First-principles data

At the LAK level, Co₂RuAl (Fm3̄m, no. 225) (fixed Co₂FeAl cell) shows a D(E) averaged from about 0.2 eV below to about 0.2 eV above EF of 0.235 states/eV per atom, an average vF of 8.138 10⁵ m/s, a spin polarisation of the electronic states near the Fermi level of 31.44 % and a maximum local spin moment of 1.693 Bohr magnetons.
According to LDA, CrB-type ThIr has a D(E) averaged from about 0.2 eV below to about 0.2 eV above EF of 0.589 states/eV per atom and an average vF of 6.192 10⁵ m/s.
At the PBE level, Zr₃MoC₄ (C2/m, no. 12) (uniaxial strain ∥ [001]: +1.5%) shows a D(E) averaged from about 0.2 eV below to about 0.2 eV above EF of 0.356 states/eV per atom, an energy difference ΔE with respect to the unstrained lattice of 3.456 meV/atom and a uniaxial tensile stress (negative in compression) of 5.971 GPa.
At the WC level, a sheet of TiTe2 (remark: doubtful) shows a D(E) averaged from about 0.2 eV below to about 0.2 eV above EF of 0.491 states/eV per atom.
According to PBE+D3(BJ), ZrSnS2Se2 (P-3m1) (on the lattice of ZrTiS2Se2) has a D(E) averaged from about 0.2 eV below to about 0.2 eV above EF of 0.123 states/eV per atom.
At the PBE level, fcc titanium shows a D(E) averaged from about 0.2 eV below to about 0.2 eV above EF of 1.736 states/eV per atom, an average vF of 3.345 10⁵ m/s, a Voigt–Reuss–Hill shear modulus of 36.83 GPa, a VRH Young's modulus of 99.16 GPa and an energy relative to hcp of 59.12 meV/atom. When Ti (P63/mmc) is measured, the shear modulus is 43.8 GPa (293 K, isotropic aggregate). When Ti (hcp, P63/mmc) is measured, the Young's modulus is 106 GPa.
According to PBE, FeCoPtNi (Pmmm, no. 47) has a D(E) averaged from about 0.2 eV below to about 0.2 eV above EF of 0.680 states/eV per atom, a spin polarisation of the electronic states near the Fermi level of -41.10 % and a maximum local spin moment of 2.832 Bohr magnetons.
At the PBEsol level, PdPt₂NiSi₄ (Pm, no. 6) (under 2 GPa pressure) shows a D(E) averaged from about 0.2 eV below to about 0.2 eV above EF of 0.265 states/eV per atom.
According to r2SCAN, Sr₂Pd₂In (C2/c, no. 15) has a D(E) averaged from about 0.2 eV below to about 0.2 eV above EF of 0.372 states/eV per atom.
According to PBE, perovskite-type GdRh₃B (uniaxial strain ∥ [001]: -2.4%) has a D(E) averaged from about 0.2 eV below to about 0.2 eV above EF of 0.676 states/eV per atom, a spin polarisation of the electronic states near the Fermi level of 0.83 % and a maximum local spin moment of 7.040 Bohr magnetons.
At the LDA level, Hf2Ti3CN4 (C2/m) (+3% biaxial strain in the (100) plane) shows a D(E) averaged from about 0.2 eV below to about 0.2 eV above EF of 0.364 states/eV per atom, an energy difference ΔE with respect to the unstrained lattice of 35.09 meV/atom and a direction-averaged in-plane stress σip (positive for tension) of 17.57 GPa.
According to PBEsol, ordered GaAs₀.₅Sb₀.₅ (P4̄m2, no. 115) (under 1 GPa pressure) has a D(E) averaged from about 0.2 eV below to about 0.2 eV above EF of 0.394 states/eV per atom.
According to LDA, ordered Zr₀.₅Ti₀.₅Si₂ (Amm2, no. 38) has a D(E) averaged from about 0.2 eV below to about 0.2 eV above EF of 0.228 states/eV per atom.
According to PBE, D022 ZrAl3 (I4/mmm) has a D(E) averaged from about 0.2 eV below to about 0.2 eV above EF of 0.345 states/eV per atom and an average vF of 5.939 10⁵ m/s.
At the PBEsol level, C15 CaRh₂ (under 7.5 GPa pressure) shows a D(E) averaged from about 0.2 eV below to about 0.2 eV above EF of 1.000 states/eV per atom.
According to LAK, Co3PtSi4 (R3) (-1% uniaxial strain along [0001]) has a D(E) averaged from about 0.2 eV below to about 0.2 eV above EF of 0.432 states/eV per atom.